Calculated properties

an N vacancy with added H near the interface of Si3N4 on the polar faces of GaN (amorphous Si3N4 on GaN(0001) (Ga face), interface no. 1, 3.4 Å from the interface into the Si3N4) was studied in HSE (remark: one site in one model; the passivant doesn't stay bonded at the defect; its depth differs with its charge), where its net spin moment (charge state +2) equals 0.00 μB, its length of the H atom's shortest bond, to N (charge state +2) equals 1.021 Å and its intrinsic atomic orbital (IAO) charge of the H atom (charge state +2) equals 0.32 e.
the decomposition of chemisorbed or physisorbed HCO to surface-bound CH and O on Al/Ru-terminated RuAl(110) was studied in harmonic transition-state theory on optB88-vdW//rev-vdW-DF2 (remark: the same calculation in rev-vdW-DF2 missed its lab check on barriers), where its log10 of the forward rate constant in s⁻¹ (200 °C) equals 8.2, its log10 of the forward rate constant in s⁻¹ (300 °C) equals 9.0, its log10 of the forward rate constant in s⁻¹ (400 °C) equals 9.6 and its log10 of the backward rate constant in s⁻¹ (300 °C, per site at unit coverages) equals 0.9.
a Si dangling bond backed by two Si and one O, with the dangling-bond Si swapped for B, near the SiO2 interface on Si(001) (Si side of interface 1, d = 1.3 Å) was studied in r²SCAN (remark: one site in one model; shallow levels aren't counted), where its stable charge across the gap of Si equals 0.00 e.
Ga on the Mg site adjacent to Ga on the Mg site in MgO (magnesium oxide) (space group Fm-3m) (charge -1, spin 1/2, about C2h symmetry, nucleus: Mg with 6 O at 2.01 to 2.12 Å, 4.45 Å from the atom with the most spin, mean of 2 alike) was studied in PBEsol on HSE06 geometries (remark: this charge is never the stable one), where its quadrupole coupling eQVzz/h of ²⁵Mg equals -4.94 MHz and its net spin on the atom (in its Voronoi cell) equals 0.004 electrons.
A surface O atom (bonded to 3 La, and to Si of the adsorbate; 0.5 Å above the adsorbate-free surface's top heavy atom) beside reacted Si2H6 (split into SiH3 (on O) and SiH3 (on La)) on clean hexagonal La2O3(0001) (adsorbate coverage of 0.83 per nm²) was studied in r2SCAN ΔSCF on r2SCAN+rVV10 geometries (remark: its lab check passed, but had no case like this; the substrate's O line converged slowly; other products may be lower; a little less sure, as it converged slowly), where its core-level O 1s binding-energy shift (relative to the substrate's own line) equals 2.31 eV and its final-state (screening) part of the O 1s shift (relative to the substrate's own line) equals 0.91 eV.
Within r²SCAN, substitutional vanadium on an tantalum site in a-Ni50Ta50 (sample mean, one value per site) (remark: this method missed its lab check; a learned potential made the glass; only 2 sites gave a value; sites were chosen for an easy hop of the host's atom) is found to have an activation energy of the vacancy hop relative to Ta's own (barrier difference less binding) of 0.40 eV.
Within r²SCAN, an In atom (bonded to 5 O and 1 H; to 6 O without the defect; 2.08 Å from the defect) at an O vacancy holding one H (charge +1; as H on metal; the missing O was bonded to 3 In and 1 Zn; nearest metals In at 2.0 Å, Zn at 2.2 Å, In at 2.2 Å, In at 2.7 Å and Zn at 3.3 Å) in amorphous In-Zn-O with In:Zn = 2:1 (remark: such values missed their lab check, which had only other elements; a learned potential made the glass) is found to have a quadrupole coupling C_Q of ¹¹⁵In of 147 MHz and a field-gradient asymmetry η of 0.39.
Within r2SCAN molecular dynamics, one impact of a neutral 15 eV Ar atom on bare amorphous Al2O3 (normal incidence, impact parameters 0.79 Å to O (0.6 Å deep) and 0.88 Å to Al (1.2 Å deep), slab at 0 K, depth measured from the topmost host atom, positive inward) (remark: the total energy wasn't well conserved; one trajectory, not a mean; a learned potential made the glass) is found to have a gain in potential energy (at 70.8 fs) of 6.63 eV, a gain in potential energy (at 93.1 fs) of 6.40 eV, a gain in potential energy (at 117.1 fs) of 6.64 eV, a gain in potential energy (at 159.1 fs) of 6.59 eV and a gain in potential energy (at 537.1 fs) of 2.40 eV.
Within r2SCAN+rVV10 on rescaled PBEsol geometries, the solute Ga on the (111) surface of Cu (copper) (space group Fm-3m) (close-packed, square-faceted A steps separated by 12.4 Å terraces on unreconstructed vicinal (557), one Ga for every 7.6 Å of step) (remark: this method missed its lab check; sensitive to the k-mesh; the binding is too near zero to tell its sign) is found to have a binding energy to the step (from its best terrace site to its best step site, positive if it gathers at steps) of 0.04 eV, a change in the step energy per length (on moving the Ga from the terrace to the step) of -5 meV/Å, a log10 of the ratio of its best step site's occupancy to its best terrace site's (dilute Boltzmann estimate at 25 °C) of 0.6, a log10 of the ratio of its best step site's occupancy to its best terrace site's (dilute Boltzmann estimate at 200 °C) of 0.4 and a log10 of the ratio of its best step site's occupancy to its best terrace site's (dilute Boltzmann estimate at 400 °C) of 0.3.
the TS geometry for migration of atomic nitrogen into Mo(111) (end states: most stable surface site and most stable subsurface site down to 2.15 Å, moving atom: the most weakly adsorbed of 3 N per cell (5.8 nm⁻²), others remain adsorbed) was studied in rev-vdW-DF2, where its largest displacement of a host atom (in the cell, from all its N atoms together) equals 0.44 Å and its strain energy of the host lattice (in the cell, from all its N atoms together) equals 2.56 eV.
Within HSE06 + a hydrogenic model with r2SCAN's band mass, a Li interstitial in Al2SbAs (space group P-4m2) (ordered alloy) (remark: a lower state may be missing; spin-orbit coupling matters here, and is left out; this method missed its lab check) is found to have a transition level above valence band (+1/0) of 1.32 eV and a transition level below conduction band (+1/0) of 0.02 eV.
Within r2SCAN+rVV10, the reaction GeH4(g) → GeH3* + H* (dissociative adsorption; GeH3 goes to the Al adatom and H to the N rest atom) at an adatom and the nearest rest atom (bare Al and bare N) on clean AlN(000-1) 2x2, Al adatom model (1.00 nm² surface cell) (remark: this method missed its lab check on barriers; no saddle was found; the barrier from the intact adsorbed state is unknown) is found to have an activation barrier (from the start of the path) of 0.00 eV.
Within r²SCAN, a Mo interstitial in ZrSiO4 (zirconium silicate) (space group I41/amd) (in the lowest-energy configuration along its migration path) (remark: the supercell may bias an open shell's anisotropy; not checked against measurements) is found to have a lowest principal value of the elastic dipole (positive if it expands the crystal) (charge +2, Fermi level at the valence band top) of 12.1 eV, a middle principal value of the elastic dipole (positive if it expands the crystal) (charge +2, Fermi level at the valence band top) of 13.7 eV and a highest principal value of the elastic dipole (positive if it expands the crystal) (charge +2, Fermi level at the valence band top) of 26.1 eV.
Within r²SCAN, Hf_i diffusion in WN (tungsten mononitride) (space group Pm-3m) (remark: not checked against measurements; a lower path may be missing) is found to have a migration barrier (in all three dimensions) of 6.30 eV and a solution energy at the highest saddle (against bulk Hf) of 5.03 eV.
Within harmonic transition-state theory on optB88-vdW//rev-vdW-DF2, the reaction Ru(Me-amd)(CO)2* → Ru(Me-amd)(CO)* + CO* on Ru(0001) (Me-amd: N,N'-dimethylacetamidinate) (remark: the same calculation in rev-vdW-DF2 missed its lab check on barriers; a ligand is bound by another atom than usual) is found to have a log10 of the forward rate constant in s⁻¹ (200 °C) of 8.4, a log10 of the forward rate constant in s⁻¹ (300 °C) of 9.3 and a log10 of the forward rate constant in s⁻¹ (400 °C) of 9.9.
Within r2SCAN with half a core hole, an O atom (neighbours Ga at 1.85 Å (which has 4 O), Zn at 1.93 Å (4 O), In at 2.17 Å (6 O); 3.27 Å from the defect) at an O vacancy (charge 0; the missing O was bonded to 1 Ga and 2 Zn; nearest metals Ga at 1.6 Å, Zn at 1.7 Å, Zn at 2.1 Å, Zn at 2.9 Å and Ga at 3.0 Å) in low-density amorphous InGaZnO4 (5.24 g/cm³) (1 eV broadening applied, energy calibrant: measured ZnO peak) (remark: not checked against measurements; a learned potential made the glass; includes a lasting rearrangement of the glass) is found to have a peak cross-section of the O K-edge absorption (1st of 3 peaks) of 1.28 Mb, a peak cross-section of the O K-edge absorption (2nd of 3 peaks) of 0.46 Mb and a peak cross-section of the O K-edge absorption (3rd of 3 peaks) of 0.47 Mb.
the gas-phase formation of SiH2(CH2CH3)2 and Zn(C2H5)Cl from SiH2ClCH2CH3 and Zn(C2H5)2 via ligand exchange was studied in r2SCAN-D4//ωB97X-D3(BJ) (remark: not checked against measurements), where its activation enthalpy at 298 K (from separated reactants, singlet path) equals 80.0 kJ/mol.
Si on Hf's site near the interface of HfO2/SiO2 on Si(001) (0.1 Å into the amorphous SiO2 from interface 3, the second interface of SiO2 with HfO2, at a site bonded to 7 O, Fermi level at the VBM of Si, against Si and hcp Hf) was studied in HSE (remark: one site in one model; includes a wider rearrangement of the stack; a hybrid's energy for a metal is a doubtful reference; not checked against measurements), where its formation energy (charge 0) equals 3.13 eV.
HCHO* dissociation to CH2* and O* on the Ir(111) surface at a Cp precoverage of 1.9 nm⁻² (surface cell area 1.61 nm²) was studied in optB88-vdW//rev-vdW-DF2 (remark: not checked against measurements; an adsorbed state may be short-lived; the layer has a lower arrangement that the search missed), where its reaction energy (each species adsorbed separately) equals -0.10 eV.
A neutral Al atom on Ga's site in clean GaAs(110) under −3.0% biaxial strain (1.27 nm² surface cell) was studied in rev-vdW-DF2//r2SCAN+rVV10 (remark: r2SCAN+rVV10 missed its lab check), where its segregation energy from the sixth atomic layer to the top atomic layer (negative if favourable) equals 0.22 eV, its segregation energy from the sixth atomic layer to the second atomic layer (negative if favourable) equals 0.00 eV, its segregation energy from the sixth atomic layer to the third atomic layer (negative if favourable) equals 0.01 eV and its segregation energy from the sixth atomic layer to the fourth atomic layer (negative if favourable) equals 0.00 eV.
Within r²SCAN, a free-standing 2.2 nm thick (0001) film of NbSi2 (niobium disilicide) (space group P6222) (conduction along [11-20] at 300 K, 10 atomic planes thick) (remark: not checked against measurements) is found to have a ballistic conductance per width of 10.1 G₀/nm, a ballistic conductance per cross-sectional area of 0.356 ×10¹⁵ S/m², a ratio to the bulk's ballistic conductance per area of 0.994 and a ratio to the bulk's conductivity (at the same constant relaxation time) of 0.675.
Within r2SCAN+rVV10, an isolated Ti adatom on strained Ag(111) (in-plane εxx = εyy = −3%) (remark: not checked against measurements) is found to have a hopping diffusion barrier in the easiest direction of 0.008 eV.
Within PBEsol ΔSCF on r2SCAN+rVV10 geometries, a surface O atom (bonded to 2 Hf, and to Al of the adsorbate; 0.2 Å below the adsorbate-free surface's top heavy atom) beside the adsorbed product of the step O-H* + AlCl3 → O-AlCl2* + HCl on hydroxylated monoclinic HfO2(001), with 7.6 bridging OH per nm² (coverage 0.95 per nm²) (remark: its lab check passed, but had no case like this; the product may have lower forms) is found to have a core-level O 1s binding energy (from the vacuum level of the adsorbate-free surface, calibrated to one measured line) of 535.85 eV and a core-level O 1s binding-energy shift (relative to the substrate's own line) of 0.44 eV.
Within r²SCAN, an O atom (bonded to 4 In at 2.07 to 2.46 Å) in amorphous In-Ga-O with In:Ga = 2:1 (undefected host, quenched structure no. 7) (remark: such values missed their lab check; a learned potential made the glass) is found to have a quadrupole coupling C_Q of ¹⁷O of 2.00 MHz and a field-gradient asymmetry η of 0.85.